compound; case; theory; remark; result
elementary step MoOCl* → MoO* + Cl* on the Si-terminated (110) surface of Mo₃Si at a preadsorbed Si coverage of 14.8 nm⁻²; lateral cell area: 1.35 nm²; rev-vdW-DF2; "this method puts whole depositions too far uphill; an adsorbed state may be short-lived; the surface itself rearranges; the layer rearranges into a higher form than its reference, and a lower one may exist; the layer has a lower arrangement that the search missed"; energy change of the surface reaction, each species adsorbed on its own 0.18 eV
a-SiO₂ with 4.1 OH/nm²; "reaction O-H* + O-GeH3* → (O)2GeH2* + H2 (later ligand exchange; following O-H* + Ge2H6 → O-GeH3* + GeH4; the grafted Ge is bonded to one O of the surface; GeH3 = germyl), lateral cell area of 1.45 nm²"; RPBE//r²SCAN+rVV10; "not checked against measurements; may be largely strain; one patch of a glass that a learned potential made"; "overall reaction energy, products separated 0.24 eV; reaction energy to the adsorbed products, before desorption 0.27 eV; desorption energy E_des (gaseous product) -0.03 eV"
reaction Si₃H₈* → SiH₃SiH₂* + SiH₃* on Si/Ti-terminated C54-TiSi₂(131) (axes a < b < c); -; r²SCAN+rVV10//rev-vdW-DF2; "not checked against measurements; an adsorbate has partly split"; energy change of the surface reaction, each species adsorbed on its own -1.40 eV
CH₃Cl* → CH₃* + Cl* step on the (101) face of Al/Cu-terminated θ-CuAl₂; -; rev-vdW-DF2; not checked against measurements; energy change of the surface reaction, each species adsorbed on its own -1.83 eV
Ge(111), with one H on each top Ge atom; etch step (*Ge)GeF3 + F(g) → *Ge• + GeF4(g) (F• breaking the last Ge-Ge back bond), 1.25 nm² cell; r²SCAN+rVV10; "not checked against measurements; its electronic state is in doubt"; reaction energy ΔE = E(separated products) − E(separated reactants) -2.31 eV
bare α-Al2O3(0001); reaction SiH2(NHtBu)2 → SiH2(NHtBu)* + NHtBu* (dissociative adsorption), lateral cell size 1.37 nm²; HSE06-D3(BJ)//r²SCAN+rVV10; "not checked against measurements; other bonds change too"; final-state energy referenced to the separated reactants -3.76 eV
ZrF₄(100) in the β phase; ligand transfer F* + HCOOH → HCOO* + HF, which hands HCOO to a top Zr atom (originally bonded to 6 F), A = 1.54 nm² per surface cell; HSE06-D3(BJ)//r²SCAN+rVV10; "not checked against measurements; the product has a lower form"; "reaction energy ΔE = E(separated products) − E(separated reactants) 0.49 eV; desorption energy of the product molecule 0.65 eV"
reaction Sc(N(CH3)2)* + H* → Sc* + HN(CH3)2* on Sc/Si-terminated ScSi(010) (axes c < a < b); -; rev-vdW-DF2; this method puts whole depositions too far uphill; energy change of the surface reaction, each species adsorbed on its own 1.23 eV
the reaction cyclo[CCHCHCHCH]* + O* → cyclo[CCCHCHCH]* + OH* on Ir(100); -; RPBE//rev-vdW-DF2; not checked against measurements; energy change of the surface reaction, each species adsorbed on its own -0.15 eV
β-Si₃N₄(0001) with NH₂ and NH coverages of 6.0 and 6.0 nm⁻²; "etch step (*N)2(*NH)GeF + HCl(g) → (*N)2GeClF···*NH2 (HCl adding across the Ge-N back bond (to *NH); Ge in place of the reacting Si atom), 1.50 nm² slab model"; HSE06-D3(BJ)//r²SCAN+rVV10 with a ωB97M-V cluster correction; not checked against measurements; relative energy of the product (separated reactants = 0) -0.03 eV
loss of one H atom from adsorbed CH₂NH to the surface, forming CH₂N* and H*, on Al-terminated NiAl(100); -; RPBE//rev-vdW-DF2; not checked against measurements; energy change of the surface reaction, each species adsorbed on its own 0.43 eV
Ta(CH₃O)₄(NH)* dissociation to Ta(CH₃O)₄N* + H* over ε-TaN(10-11) with N termination; -; rev-vdW-DF2; this method puts whole depositions too far uphill; energy change of the surface reaction, each species adsorbed on its own -0.82 eV
surface-fluorinated wurtzite ZnO(10-10), θ(F) = 11.9 nm⁻²; ligand transfer F* + TiBr4 → Br* + TiFBr3, which hands Br to a top Zn atom (originally bonded to 4 F and 1 O), A = 1.34 nm² per surface cell; HSE06-D3(BJ)//r²SCAN+rVV10; "not checked against measurements; the surface is metastable, as it has a lower form"; "reaction energy ΔE = E(separated products) − E(separated reactants) -0.94 eV; energy of reaction from the isolated reactants to the adsorbed products, without desorption -1.74 eV; desorption energy of the product molecule 0.79 eV"
the reaction SiCl2N(CH3)2* → SiClN(CH3)2* + Cl* on Si/Ti-terminated Ti5Si3(0001); -; optB88-vdW//rev-vdW-DF2; "not checked against measurements; the program warned about an electronic state"; energy change of the surface reaction, each species adsorbed on its own -1.32 eV
reaction Co(EtCp)2* + H* → Co(EtCp)* + EtCpH* on Co(0001); EtCpH: 1-ethylcyclopentadiene; r²SCAN+rVV10//rev-vdW-DF2; this method puts whole depositions too far uphill; energy change of the surface reaction, each species adsorbed on its own -0.83 eV
reaction N₂H₄* → NH₂NH* + H* on Ru(0001) precovered with 1.3 DMPD per nm²; 1.59 nm² cell, dmpd: 2,4-dimethylpentadienyl; optB88-vdW//rev-vdW-DF2; not checked against measurements; energy change of the surface reaction, each species adsorbed on its own -0.65 eV
reaction Ni(dmap)2* → Ni(CH3N(CH3)CH2C(CH3)O)(dmap)* + H* on Ni(111); dmap: 1-dimethylamino-2-propoxide; rev-vdW-DF2; this method puts whole depositions too far uphill; energy change of the surface reaction, each species adsorbed on its own -0.42 eV
MgAl₂O₄ (amorphous); reaction Mg-O + HF → Mg-F + H-O of one molecule with one Mg-O bond, for cleavage of one typical Mg–O bond of length 2.32 Å, Mg center bound to 6 O, departing O bound to 2 Al and 2 Mg, angles at O of 84°, 91° and 134° to the bond; r²SCAN on r²SCAN+rVV10 geometries; "the same calculation in r2SCAN+rVV10 missed its lab check on reaction energies; a learned potential made the glass; other bonds change too; the search is unsure in glasses with a metal; the molecule falls apart with no barrier"; ΔE_rxn (vs. free molecule + empty glass, negative = favourable) -0.61 eV
dissociation of adsorbed SiHCH₂CHCH₂ into adsorbed SiCH₂CHCH₂ and H on Ni/Si-terminated NiSi(010) (b < a < c setting); -; RPBE//rev-vdW-DF2; not checked against measurements; energy change of the surface reaction, each species adsorbed on its own 0.07 eV
loss of one Br atom from adsorbed SiHBr to the surface, forming SiH* and Br*, on Si-terminated Mo₅Si₃(110); -; RPBE//rev-vdW-DF2; not checked against measurements; energy change of the surface reaction, each species adsorbed on its own -0.31 eV
fluorinated silicate glass (SiOF) containing 7 at.% F (Si₃₆F₈O₆₈ cell); reaction Si-O + HBr → Si-Br + H-O of one molecule with one Si-O bond, for one representative 1.62 Å Si–O bond, attacked Si coordinated by 4 O, leaving O by 2 Si, Si–O–Si angle 142°; r²SCAN on r²SCAN+rVV10 geometries; "the same calculation in r2SCAN+rVV10 missed its lab check on reaction energies; the glass is a bond-switching model"; ΔE_rxn (vs. free molecule + empty glass, negative = favourable) 1.53 eV
reaction ZrI* + H* → Zr* + HI* on Si-terminated ZrSi2(021) (axes c < a < b); -; RPBE//rev-vdW-DF2; this method puts whole depositions too far uphill; energy change of the surface reaction, each species adsorbed on its own 2.52 eV
bond scission in SiH₄* giving SiH₃* + H* on Si-terminated tetragonal WSi₂(112) after adsorption of an additional 7.2 Si atoms nm⁻²; lateral cell area: 1.24 nm²; RPBE//rev-vdW-DF2; "not checked against measurements; the surface itself rearranges; an adsorbed state may be short-lived"; energy change of the surface reaction, each species adsorbed on its own -0.78 eV
Ti(0001) with 3.4 Br per nm² on its terrace; etch step *TiBr2 + *Br → TiBr3(g) (the Ti is an adatom, and takes Br from the terrace), 1.19 nm² cell; RPBE//r²SCAN+rVV10; "not checked against measurements; its electronic state is in doubt; r2SCAN+rVV10's magnetism here may be an artefact"; reaction energy to the adsorbed products, before desorption 0.05 eV